Calculated properties

| Crystal | Symmetry | System | Functional | Calculated electronic band gap [eV] | experiment |
|---|---|---|---|---|---|
| titanium nitride | - | - | HSE06 hybrid DFT | 0.0 | band gap 0 eV (rock-salt (B1), a metal, no gap) |
| FrLuS2(11-20) surface | #194 | film 7.9 angstroms in thickness | HSE12 | 3.4 | - |
| MgPb2Sn2Se5 | #44 | - | DFT (PBEsol) | 0.0 | - |
| Pd3AgCu2 | P-3m1 | (10-10) surface, 4.7 Å film | r2SCAN meta-GGA | 0.0 | - |